First-principles data

Crystal; Space group; System; Method; Remark; Result
rock-salt TiC; Fm-3m; In on Ti's site; r2SCAN; not checked against measurements; "relaxation volume 7.4 Å³; slope of the formation energy with tensile biaxial strain in the (001) plane -183 meV/%; slope of the formation energy with tensile strain under uniaxial stress along [100] -73 meV/%"
WOF₄ adsorbed on Si-terminated t-WSi₂(112); -; -; rev-vdW-DF2; -; "shortest bond from adsorbate W to surface Si 3.07 Å; longest W-F bond length within the adsorbate 1.88 Å; W-O bond length within the adsorbate 1.70 Å"
rock salt AlN with Ca on 8.33% of the cation sites and Ti on 8.33% of the cation sites; -; stress-free, one quasi-random Al40Ca4Ti4N48 cell; r²SCAN+rVV10; this method missed its lab check; energy relative to the wurtzite phase 254.6 meV per formula unit
fluorinated wurtzite ZnO(10-10), with 11.9 F per nm²; -; reaction Zn(dmae)* + F* → Zn vacancy + ZnF(dmae)(g) (dmae = 2-dimethylaminoethoxide) at a top Zn atom (originally bonded to 4 F and 1 O), 1.34 nm² cell; ωB97M-V//r²SCAN+rVV10; "not checked against measurements; the surface is metastable, as it has a lower form"; desorption energy of the etch product 3.41 eV